Task: estimate the HSE06-D3(BJ)//r²SCAN+rVV10 result for the reaction O-H* + Ru(dmbd)(CO)3 → O-Ru(CO)3(dmbd·H)* (Ru(dmbd)(CO)3 = tricarbonyl(2,3-dimethylbutadiene)ruthenium) at a full inhibitor layer of (dimethylamino)trimethylsilane (bound by SiMe3(NMe2) + H* → SiC3H9* + C2H7N; 2.8 per nm²) on amorphous SiO$_{2}$ surface bearing 4.1 OH groups per nm² (cell footprint 1.45 nm²) (remark: not checked against measurements; a higher saddle may lie on the way; one patch of a glass that a learned potential made; the slab has a lower form).
Answer: saddle-point energy relative to the isolated reactants 3.17 eV and ΔE‡ (from the adsorbed state) 3.78 eV